Calculated properties

| formula | symmetry | case | method | remark | result |
|---|---|---|---|---|---|
| periclase (magnesium oxide) | - | barium dopant on a magnesium site, neutral, 1e20 defects/cm³ | HSE06 (partly with r2SCAN force constants) + T-matrix and Boltzmann transport | the same calculation in r2SCAN missed its lab check | κph at 300 K for a 20 nm phonon-boundary scattering length 15.0 W/(m K); κph at 300 K for a 100 nm phonon-boundary scattering length 21.7 W/(m K); κph at 300 K for a 1000 nm phonon-boundary scattering length 27.5 W/(m K) |
| wurtzite AlN | P63mc | P on Al's site, charge +2, no free-carrier scattering, 1e20 defects/cm³, averaged over directions | r2SCAN + T-matrix and Boltzmann transport | this method missed its lab check on dopants that give free carriers; the defect's scattering is probably a little low | κ_lat at 300 K with the defect modeled as a pure force-constant perturbation 260 W/(m K) |
| diamond (carbon) | - | iron interstitial defect, charge -1, 1 unpaired electron, no free-carrier scattering | r2SCAN + T-matrix and Boltzmann transport | this method missed its lab check on dopants that give free carriers; leaves out scattering by the defect's spin or reorientation; rough, as it's largely extrapolated to long waves; rough, as its spin state depends on the k-points | κph (T = 300 K, n_def = 1 × 10²¹ cm⁻³) 57.8 W/(m K) |
| 4H-silicon carbide | - | boron dopant on a silicon site, 4H polytype, hexagonal (h) Si site, charge -1, no free-carrier scattering, 1e20 defects/cm³ | HSE06 (partly with r2SCAN force constants) + T-matrix and Boltzmann transport | the same calculation in r2SCAN missed its lab check on dopants that give free carriers; the defect's scattering is probably a little low | in-plane (⊥ c) lattice thermal conductivity at 300 K 417 W/(m K); lattice thermal conductivity along the c axis at 300 K 348 W/(m K) |